Calculated properties

crystal, space group, case, functional, remark, result
tetragonal RuRh4Pt4 intermetallic, I4/mmm, -, HSE06 hybrid DFT, doubtful: it includes the strain energy of another functional's geometry, ΔHf -0.02 eV/atom
MnCoSn4 intermetallic, -, "slab model of the (100) surface, slab thickness of about 10 Å", DFT (PBEsol), -, density of states within about 0.2 eV of the Fermi energy 0.712 states/eV per atom; spin polarization near the Fermi level -14.13 %; highest spin moment of any atom 3.115 μ_B
monoclinic La6AuGa intermetallic, C2/m, -, DFT (PBEsol), -, density of states within about 0.4 eV of the Fermi energy 1.215 states/eV per atom
NbAg2, P6/mmm, -, SOGGA, -, density of states within about 0.4 eV of the Fermi energy 0.376 states/eV per atom
orthorhombic La2AlSi (lanthanum aluminum silicide), Amm2, "neutral Al self-interstitial, supercell size: 48 atoms", r2SCAN meta-GGA, -, maximum host-atom displacement Δr_max 1.512 Å
triclinic LiHFeAsO5, P-1, "Br replacing O (site 4 of 5), 1/20 substitution", r2SCAN meta-GGA, not the ground state; doubtful: a label or description may not fit the structure that was computed, mean separation between the doped site and its nearest neighbour (NN) 2.159 Å
cubic LiBa2RuO6 (lithium barium ruthenium oxide), Fm-3m, "(110)-oriented surface, 5.6 Å thin film", DFT (PBEsol), -, γ_surf 0.64 J m-2
monoclinic YRuCu intermetallic, C2/m, "Ti replacing Y, 1/12 substitution", HSE06 hybrid DFT, -, energy of substitution 0.92 eV
hexagonal Hf5Ge3 (hafnium germanide), P63/mcm, "Nb replacing Hf (8-fold site), 1/20 substitution", SG4, doubtful: it includes the strain energy of another functional's geometry, energy of substitution 0.01 eV
monoclinic Pt2AgIrCu4Al12, Cm, -, DFT (PBEsol), -, average distance d_avg from Ag to the 11 nearest atoms 2.731 Å; average distance d_avg from Ir to the 11 nearest atoms 2.659 Å
monoclinic Au2Ag7Ga2 intermetallic, C2/m, -, vdW-DF2, doubtful: it includes the strain energy of another functional's geometry, ΔHf 0.18 eV/atom
Ta2NbWCo8, P3m1, "neutral Nb-on-Ta antisite (next to 12 Co, 3 Ta and 1 W), 36-atom cell, from the pure elements", PET-OMat-S (machine-learned potential), -, defect formation energy 0.24 eV
tetragonal Ca4Pd2N (calcium palladium nitride), I4/mmm, "P replacing N, 1/5 substitution", DFT (PBEsol), -, density of states within about 0.4 eV of the Fermi energy 0.440 states/eV per atom
monoclinic Ca2SnGeSe4, P2/m, "neutral Se vacancy (next to 3 Ca, 2 Ge and 1 Sn), supercell size: 32 atoms", HSE06 hybrid DFT, -, theoretical widest gap in the density of states around EF 1.121 eV; theoretical gap between the highest occupied and lowest unoccupied levels 1.121 eV
Zn3SSe2, I-4m2, "(100) surface, 7.8 Å film", HISS+SOC, -, E_vac − E_VBM 6.71 eV
Ti4SiC2Sb, P-6m2, "neutral C vacancy, 32-atom cell, from the pure elements", r2SCAN meta-GGA, -, defect formation energy 3.08 eV
orthorhombic antimony telluride, Fdd2, "Sn replacing Sb, 1/12 substitution", DFT-LDA, -, theoretical gap between the highest occupied and lowest unoccupied levels 0.000 eV
Y3PdCu2, P4/mmm, "(101) surface, 9.8 Å film", SCAN+rVV10, doubtful: it includes the strain energy of another functional's geometry, γ_surf 1.57 J m-2
rhombohedral Ta3V3Rh2 intermetallic, R32, "neutral Rh vacancy, 32-atom supercell, referenced to the pure elements", DFT (PBEsol), -, defect formation energy 4.87 eV
monoclinic Mg3Tl4Al2 intermetallic, C2/m, -, r2SCAN meta-GGA, -, average distance d_avg from Mg to the 14 nearest atoms 3.319 Å
tetragonal PdCu2In intermetallic, P4/mmm, "neutral In vacancy, supercell size: 32 atoms", AM05, -, density of states within about 0.4 eV of the Fermi energy 0.330 states/eV per atom
trigonal In3PSb2, P-3m1, -, EV93, -, density of states within about 0.4 eV of the Fermi energy 0.470 states/eV per atom
monoclinic CaZn3Ge2 (calcium zinc germanide), C2/m, "(100)-oriented surface, 21.5 Å thin film", DFT-LDA, -, workfunction 4.31 eV
orthorhombic Ti3In intermetallic, Pmmn, "(100)-oriented surface, 11.8 Å thin film", optB86b-vdW, -, workfunction 4.41 eV